{"compound": "CuPt-ordered In0.5Ga0.5P", "system": "Pb dopant on an In site (Pb_In), 1 in 7", "method": "PBEsol", "lattice constant a [Å]": 4.012, "lattice constant c [Å]": 19.87, "mean distance from the doped site to its 4 nearest neighbours [Å]": 2.642, "change in volume per atom [%]": 1.692}